Calculated properties

## La₁₁Rh₄In₉ in No. 65
r2SCAN results
volume: 28 Å³/atom